Calculated properties

| crystal | space group | system | method | remark | static dielectric constant | expt. |
|---|---|---|---|---|---|---|
| pyrite-type SiN$_{2}$ | - | +2% strain applied along the [111] axis | r²SCAN | - | 11 | - |
| Li$_{4}$HgP$_{2}$ | No. 166 | - | GGA-PBEsol | - | 10 | - |
| FrLiHgSe2 | I-4m2 | - | r²SCAN | doubtful | 13 | - |
| barium hexafluorosilicate (BaSiF$_{6}$) | No. 225 | - | r2SCAN+D4 | - | 4 | - |
| Sr2SiGeN4 | I-4 | - | r2SCAN+D3(BJ) | - | 14 | - |
| Mg$_{2}$Zn$_{2}$SO$_{3}$ | No. 8 | - | r²SCAN | - | 8 | - |
| VRhGe | F-43m | - | GGA-PBEsol | doubtful | 45 | - |
| CsRbThBaS$_{4}$ | No. 10 | - | GGA-PBEsol | - | 12 | - |
| Ga2CS | I-42d | on the lattice of Al2CS | GGA-PBEsol | - | 12 | - |
| Cs2CdTe2 | Ibam | - | r²SCAN | - | 8 | - |
| barium zirconate (BaZrO$_{3}$) | No. 140 | biaxially strained by -3% in the (001) plane | GGA-PBEsol | - | 48 | unstrained BaZrO3 (cubic perovskite, Pm-3m): static permittivity 43 |
| CaMg$_{5}$Se$_{6}$ | No. 12 | biaxially strained by -0.5% in the (100) plane | r²SCAN | - | 17 | - |